orthorhombic Sr<sub>2</sub>TaNO<sub>3</sub> (space group Cmcm), (010)-plane biaxial strain: -3.6%, cell clamped out of plane by r2SCAN meta-GGA (remark: without LO-TO splitting) -> maximum zone-center phonon frequency (no LO-TO splitting) 1068 cm⁻¹
ScB4N5 (space group I-4m2), on the lattice of AlB4N5 by DFT (PBEsol) (remark: without LO-TO splitting) -> maximum zone-center phonon frequency (no LO-TO splitting) 1185 cm⁻¹
Au2InAlTe4 (space group I-4) by PET-OMat-S+D3(BJ) (machine-learned potential) (remark: without LO-TO splitting) -> maximum zone-center phonon frequency (no LO-TO splitting) 293 cm⁻¹
Zr3ScV4Ge4 (space group I4mm) by r2SCAN meta-GGA (remark: without LO-TO splitting) -> maximum zone-center phonon frequency (no LO-TO splitting) 303 cm⁻¹
trigonal TlZnRhI<sub>6</sub> (thallium zinc rhodium iodide) (space group P312), in the unit cell of TlCdRhI<sub>6</sub> by DFT (PBEsol) (remark: without LO-TO splitting) -> maximum zone-center phonon frequency (no LO-TO splitting) 202 cm⁻¹
trigonal BaPBiO<sub>6</sub> (space group P312) by PET-MAD-S 1.6+D3(BJ) (machine-learned potential) (remark: without LO-TO splitting) -> maximum zone-center phonon frequency (no LO-TO splitting) 718 cm⁻¹
InGaPoSe2 (space group Cc) by PET-MAD-S 1.6+D3(BJ) (machine-learned potential) (remark: without LO-TO splitting) -> maximum zone-center phonon frequency (no LO-TO splitting) 260 cm⁻¹
cubic Mg-Ni-Zn compound Mg<sub>2</sub>NiZn (space group Fm-3m) by HSE06 hybrid DFT (remark: without LO-TO splitting) -> maximum zone-center phonon frequency (no LO-TO splitting) 279 cm⁻¹
hexagonal RbScTe<sub>2</sub> (rubidium scandium telluride) (space group P6<sub>3</sub>/mmc), (0001)-plane biaxial strain: +0.8% by DFT (PBEsol) (remark: without LO-TO splitting) -> maximum zone-center phonon frequency (no LO-TO splitting) 238 cm⁻¹
orthorhombic Hg<sub>4</sub>MgSe<sub>4</sub>Te (space group Imm2) by r2SCAN meta-GGA (remark: without LO-TO splitting) -> maximum zone-center phonon frequency (no LO-TO splitting) 278 cm⁻¹
cubic Mo-Pd-Ni compound MoPdNi<sub>4</sub> (space group F-43m) by EAM (force field) (remark: without LO-TO splitting) -> maximum zone-center phonon frequency (no LO-TO splitting) 415 cm⁻¹
orthorhombic GeO (germanium monoxide) (space group Imm2) by rVV10 (remark: without LO-TO splitting) -> maximum zone-center phonon frequency (no LO-TO splitting) 569 cm⁻¹
fluorite-type PtSn2 (space group Fm-3m) by DFT (PBEsol) (remark: without LO-TO splitting) -> maximum zone-center phonon frequency (no LO-TO splitting) 144 cm⁻¹
tetragonal Pd-Ga compound Pd<sub>8</sub>Ga (space group I4/mmm) by DFT (PBEsol) (remark: without LO-TO splitting) -> maximum zone-center phonon frequency (no LO-TO splitting) 217 cm⁻¹
trigonal AgCuF<sub>6</sub> (silver copper fluoride) (space group P312), applied [11-20]–[1-100] shear of +1.2% by r2SCAN meta-GGA (remark: without LO-TO splitting) -> maximum zone-center phonon frequency (no LO-TO splitting) 489 cm⁻¹
trigonal ordered MgS<sub>0.5</sub>Te<sub>0.5</sub> (space group P3m1), (0001)-plane biaxial strain: +2.25% by PET-OMAD-S (machine-learned potential) (remark: without LO-TO splitting) -> maximum zone-center phonon frequency (no LO-TO splitting) 333 cm⁻¹
ScRhTe (space group F-43m) by r2SCAN meta-GGA (remark: without LO-TO splitting) -> maximum zone-center phonon frequency (no LO-TO splitting) 224 cm⁻¹
hexagonal Ti-Ga-Pb compound Ti<sub>4</sub>GaPb (space group P-6m2) by PET-MAD-S 1.6 (machine-learned potential) (remark: without LO-TO splitting) -> maximum zone-center phonon frequency (no LO-TO splitting) 288 cm⁻¹
ramsdellite TiO2 (space group Pnma) by rigid-ion Morse (force field) (remark: without LO-TO splitting) -> maximum zone-center phonon frequency (no LO-TO splitting) 875 cm⁻¹ [measured: TiO2 (rutile, P42/mnm): highest zone-centre phonon = 826 cm⁻¹ (single crystal, B2g mode)]
tetragonal ordered In<sub>0.75</sub>Ga<sub>0.25</sub>Sb (space group P-4m2) by r2SCAN meta-GGA (remark: without LO-TO splitting) -> maximum zone-center phonon frequency (no LO-TO splitting) 203 cm⁻¹
stannite-type Cu<sub>2</sub>ZnSiTe<sub>4</sub>, (100)-plane biaxial strain: -1.2% by DFT (PBEsol) (remark: without LO-TO splitting) -> maximum zone-center phonon frequency (no LO-TO splitting) 348 cm⁻¹
tetragonal CaAuZn<sub>2</sub>Si (calcium gold zinc silicide) (space group I4mm) by HISS (remark: without LO-TO splitting) -> maximum zone-center phonon frequency (no LO-TO splitting) 340 cm⁻¹
tetragonal AgCd<sub>2</sub>GaTe<sub>4</sub> (silver cadmium gallium telluride) (space group I-42m), (001)-plane biaxial strain: +0.5% by HSE06 hybrid DFT (remark: without LO-TO splitting) -> maximum zone-center phonon frequency (no LO-TO splitting) 197 cm⁻¹
orthorhombic V<sub>2</sub>NbSb (vanadium niobium antimonide) (space group Ama2) by DFT (PBEsol) (remark: without LO-TO splitting) -> maximum zone-center phonon frequency (no LO-TO splitting) 276 cm⁻¹